Within PBEsol on HSE06 geometries, a N-for-O substitution paired with the H interstitial (N$_{\mathrm{O}}$–H$_{\mathrm{i}}$) in anatase (TiO$_{2}$) (charge +1, spin 1/2, about Cs symmetry, nucleus: O with 3 Ti at 1.92 to 1.99 Å, 2.61 Å from the atom with the most spin, mean of 2 alike) (remark: this charge is never the stable one) is found to have an isotropic hyperfine parameter a for ¹⁷O of -0.87 MHz, an axial component of the ¹⁷O hyperfine tensor, (A∥ − A$_{iso}$)/2 of -2.34 MHz, a nuclear quadrupole coupling constant of ¹⁷O of -0.90 MHz and an atomic spin population (Voronoi partitioning) of 0.013 electrons.
Within LAK on r2SCAN geometries, an O atom (bonded to 1 Ga and 2 Zn; 3.24 Å from the defect) at interstitial H (charge -1; as a hydroxyl; nearest metals Ga at 2.4 Å, In at 2.7 Å, In at 2.8 Å, Ga at 3.1 Å and Zn at 3.4 Å) in amorphous In-Ga-Zn-O (In:Ga:Zn = 1:3:2) (remark: such values missed their lab check; a learned potential made the glass; metals trap two of the electrons, and in HSE06 such forms are almost never as stable as charge +1) is found to have a ¹⁷O quadrupole coupling C_Q (eQV_zz/h) of 4.49 MHz.
Within rev-vdW-DF2//r2SCAN+rVV10, the reaction F* + BuSH → SBu* + HF (BuSH = butanethiol) on amorphous HfO$_{2}$ bearing 6.7 fluorine atoms per square nanometer (1.19 nm² cell) (remark: r2SCAN+rVV10 missed its lab check on barriers; includes a rearrangement of the surface; one patch of a glass that a learned potential made; the slab has a lower form) is found to have a ΔE‡ (from the adsorbed state) of 1.47 eV.
Mo(CO)6 adsorbed on a full inhibitor layer of 1,2,4-triazole (bound by triazole + OH* → C2H2N3* + H2O; 3.4 per nm²) on amorphous SiO$_{2}$ surface with an OH density of 4.1 nm⁻² (1.45 nm² cell, gas at 10 Pa) was studied in transition-state theory on rev-vdW-DF2//r2SCAN+rVV10 (remark: not checked against measurements; one patch of a glass that a learned potential made; the slab has a lower form; with estimated vibrations), where its base-10 logarithm of the equilibrium fractional coverage of the intact adsorbate at 250 °C, without reactions equals -8.6.
Within r2SCAN+rVV10, wurtzite Al$_{0.75}$Sc$_{0.25}$N doped with 8.33% La on the cation sites (stress-free, one quasi-random Al32Sc12La4N48 cell, single domain) (remark: not checked against measurements) is found to have a piezoelectric tensor element e33 of 2.26 C/m2, a piezoelectric tensor element e31 of -0.65 C/m2, a piezoelectric tensor element e15 of -0.44 C/m2 and an e31,f piezoelectric coefficient of a substrate-clamped film of -1.79 C/m2.
W((CH3)3CN) adsorbed on Si-terminated tetragonal WSi2(112) was studied in RPBE//rev-vdW-DF2 (remark: the same calculation in rev-vdW-DF2 missed its lab check), where its E$_{form}$ using solid W and CH$_{4}$, NH$_{3}$ and H$_{2}$ gases as references equals 3.26 eV.
Rb$_{3}$Cu$_{8}$Se$_{6}$ (C2/m, No. 12) (r2SCAN structure, axes b < c < a) was studied in r2SCAN with spin–orbit coupling, where its product of bulk resistivity and electron mean free path ρ$_{0λ}$ (constant λ, conductivity averaged over directions) equals 57.1 ×10⁻¹⁶ Ω m².
Within DFT-HSE06, a Ni-for-Ga substitution (Ni$_{\mathrm{Ga}}$) in wurtzite GaN (P6$_{3}$mc, No. 186) (charge 0, spin 3/2, about C3v symmetry, nucleus: Ga with 4 N at 1.95 Å, 5.18 Å from the atom with the most spin) is found to have an e²qQ/h for ⁶⁹Ga of 1.85 MHz, an EFG asymmetry parameter η of 0.00 and an atomic spin population (Voronoi partitioning) of -0.001 electrons.
GaN (wurtzite), Zn content 16.7% and Hf content 16.7% of cation sites ((0001) film at 0% biaxial strain, one quasi-random Ga32Zn8Hf8N48 cell) was studied in r2SCAN+rVV10, where its average Bader charge of Ga equals 1.65 e, its average Bader charge of Zn equals 1.11 e, its average Bader charge of Hf equals 2.33 e and its average Bader charge of N equals -1.68 e.
A C-for-N substitution paired with an O-site vacancy (C$_{\mathrm{N}}$–V$_{\mathrm{O}}$) in Si$_{2}$N$_{2}$O (Cmc2$_{1}$, No. 36) (charge 0, spin 1/2, about C1 symmetry, nucleus: Si with 1 O at 1.63 Å and 3 N at 1.71 to 1.73 Å, 4.43 Å from the atom with the most spin) was studied in r2SCAN on HSE06 geometries (remark: the isotropic part lacks core polarization), where its isotropic HFCC of ²⁹Si equals -7.20 MHz and its axial spin-dipolar term b of the ²⁹Si A-tensor (A∥ = a$_{iso}$ + 2b) equals -0.71 MHz.
A Si atom (in ClH2Si; bonded to 2 H and Cl, and to Ta of the surface) of reacted SiH2Cl2 (split into ClH2Si (on Ta) and Cl (on Ta)) on structurally distorted (100)-oriented cubic TaN with a bare surface (coverage 0.65 per nm²) was studied in PBEsol ΔSCF on r2SCAN+rVV10 geometries (remark: its lab check passed, but had no case like this; the thin slab distorts; the surface is metastable, as it has a lower form; the slab is probably too thin, so it may be 0.4 eV off; other products may be lower), where its BE(Si 2p3/2) relative to the Fermi edge with single-line experimental calibration equals 100.48 eV.
Within DFT-r2SCAN, an O atom (neighbours Ga at 1.82 Å (which has 4 O), Zn at 2.05 Å (4 O), Zn at 2.12 Å (5 O), In at 2.18 Å (5 O); 2.57 Å from the defect) at an O vacancy (charge 0; the missing O was bonded to 2 In and 1 Ga; nearest metals In at 1.7 Å, In at 1.8 Å, Ga at 2.4 Å, In at 3.0 Å and Ga at 3.4 Å) in amorphous In-Ga-Zn-O (In:Ga:Zn = 3:2:1) (remark: such values missed their lab check; a learned potential made the glass; the sign means little, as η is near 1) is found to have a ¹⁷O quadrupole coupling C_Q (eQV_zz/h) of 2.40 MHz and an EFG asymmetry parameter η of 0.98.
a Si vacancy near the interface of pseudomorphic Si$_{0.75}$Ge$_{0.25}$ on Si(001) (0.7 Å into the Si0.75Ge0.25 from interface 1, at a site bonded to 1 Ge + 3 Si) was studied in DFT-HSE06 (remark: one site in one model; one charge is only metastable; this method missed its lab check), where its position of the vertical +2 → +1 level above the top of the valence band of Si$_{0.75}$Ge$_{0.25}$ equals -0.06 eV, its reorganisation energy released in charge state +1 after vertical charge transition from +2 equals 0.15 eV and its mass-weighted distortion ΔQ (+2/+1) equals 4.1 amu^½ Å.
The initial uptake of HfCl4 after the inhibitor benzotriazole (100 Pa; a layer with a one-molecule gap in each cell wherever it stays) on bare W(110) surface relative to amorphous SiO$_{2}$ with 4.1 OH nm⁻² (precursor at 10 Pa) was studied in transition-state theory on rev-vdW-DF2//r2SCAN+rVV10 (no better than guessing on published processes) (remark: this method missed its lab check on sticking probabilities; first steps on ideal surfaces, not a film's selectivity; one patch of a glass that a learned potential made; the limits are for a further step that takes 1 s or no time; the slab has a lower form; this approach missed its lab check on selectivity; uptake on SiO2 may be too low; uptake on W(110) may be too high), where its lower bound on the uptake rate on W(110) relative to that on SiO$_{2}$ at 150 °C, as log10 equals 0.0 and its upper bound for the uptake rate on W(110) relative to that on SiO$_{2}$, as log10, at 150 °C equals 3.7.
An O atom (neighbours Zn at 1.99 Å (which has 4 O), Zn at 2.02 Å (4 O), Zn at 2.07 Å (4 O), In at 2.11 Å (5 O); 2.87 Å from the defect) at an O vacancy (charge +1; the missing O was bonded to 4 In; nearest metals In at 1.9 Å, In at 2.2 Å, In at 2.7 Å, In at 2.7 Å and Zn at 3.1 Å) in amorphous In-Zn oxide (In:Zn = 1:1) was studied in HSE06 on r2SCAN geometries (remark: a learned potential made the glass; it may ionize in a larger cell; this form is never the stable one in HSE06), where its integrated s spin density within the atom's PAW sphere equals 0.008 electrons and its p spin population ρ$_{p}$ inside the atom's PAW sphere equals 0.057 electrons.
Within r2SCAN on r2SCAN+rVV10 geometries, intact adsorbed TaCl5 on clean TiN(100) surface (coverage 0.86 per nm²) is found to have an adsorbate-modified work function of 4.73 eV.